Y6PtIn2 intermetallic [P-62m, No. 189]
functional: r2SCAN
worst-axis ρ0λ: 69.4 ×10⁻¹⁶ Ω m²
spin polarisation of the current: 10 %

NiTeSe2 [P21, No. 4]
functional: r²SCAN+rVV10 shifted to the HSE06 gap
refractive index for 589 nm light polarised parallel to the a-axis: 4.21
index of refraction at 589 nm for light polarized perpendicular to the ab-plane: 5.78
refractive index nb at 589 nm: 5.92

Al3CrO6 (aluminum chromium oxide) [Pc, No. 7]
functional: r²SCAN+U
max. atomic-sphere spin moment ms: 2.42 μB
energy difference E_non-AM − EAM between the most stable non-altermagnetic and altermagnetic orders: -8.6 meV per magnetic atom

BaCaZnTe3 (barium calcium zinc telluride) [Cmcm, No. 63]
functional: r²SCAN+rVV10 shifted to the HSE06 gap
long-wavelength refractive index: 2.57
electronic dielectric constant: 6.62
n(589 nm): 2.81
long-wavelength Δn: 0.017
birefringence Δn at 589 nm: 0.029
threshold energy for direct absorption of 1 per micrometer: 2.42 eV